1. Sr3CaO4 (#221): TPSS excess enthalpy over a mechanical mixture of Fm-3m SrO and Fm-3m CaO 36.27 meV per atom